Formula; Symmetry; System; Method; Remark; Surface energy γ [J/m^2]; measured
Sn2CuAu (001) surface; Pnnm; t_film = 8.7 Å; SCAN; doubtful: it includes the strain energy of another functional's geometry; 0.83; -
fcc metallic silver (110) surface; -; t_film = 4.4 Å; DFT-PBEsol; doubtful: it includes the strain energy of another functional's geometry; 1.22; Ag (Fm-3m): mean surface energy = 1.14 J/m² (crystal-vapour)
CoFeCaP2 (100) surface; I-4m2; t_film = 7.6 Å; PET-OMat-S (machine-learned potential); -; 1.39; -
gadolinium oxyselenide (Gd2O2Se); P-3m1; (10-11) face, t_film = 6.0 Å; SevenNet-0 (machine-learned potential); -; 1.16; -
chalcopyrite CuInSe2; I-42d; (110) surface, 4.2 Å film; PW91; doubtful: it includes the strain energy of another functional's geometry; 0.29; -
cubic gallium monophosphide (110) surface; -; t_film = 5.8 Å; DFT-PBE; -; 0.80; surface energy = 1.9 J/m² (zinc-blende, (110) face)
L12 Fe3Pd; Pm-3m; (111) surface, 8.6 Å film; DFT-PBEsol; doubtful: it includes the strain energy of another functional's geometry; 2.14; -
MnP-type palladium monogermanide (010) surface; Pnma; t_film = 3.6 Å; DFT-PBE; doubtful: it includes the strain energy of another functional's geometry; 0.83; -
ordered Sc0.5In0.5N (11-20) surface; R-3m; t_film = 4.9 Å; DFT (r2SCAN); -; 2.48; -
wurtzite lithium bromide (10-10) surface; -; t_film = 10.7 Å; DFT-PBEsol; -; 0.19; -
Cu3Sn; P63/mmc; (0001) surface, 10.8 Å film; MACE-MPA-0 (machine-learned potential); -; 0.85; -
ordered Ga0.2Al0.8Sb (100) surface; Imm2; t_film = 8.7 Å; vdW-DF2; doubtful: it includes the strain energy of another functional's geometry; 0.53; -
Al2PAs; R3m; (11-20) surface, 17.7 Å film; DFT (LDA); doubtful: it includes the strain energy of another functional's geometry; 0.98; -
Rh3Te4 (001) surface; C2/m; t_film = 5.9 Å; DFT-PBEsol; -; 1.21; -
platinum (Pt); Fm-3m; (110) face, t_film = 15.2 Å; EAM (force field); -; 1.75; Pt (Fm-3m): mean surface energy = 2.28 J/m² (solid at melting point)
aluminium antimonide (AlSb); Cmcm; (100) face, t_film = 10.9 Å; PBE+D4+SOC; doubtful: it includes the strain energy of another functional's geometry; 0.69; -